tetragonal zinc cobaltite (P4_122, No. 91)
functional: DFT (r2SCAN)
absolute ratio of negative- to positive-Grüneisen mode contributions to thermal expansion at 300 K, calculated with r²SCAN: 0.00 %
orientationally averaged coefficient of linear thermal expansion α_L at 300 K from fully quasiharmonic r²SCAN calculations: 6.6 ppm/°C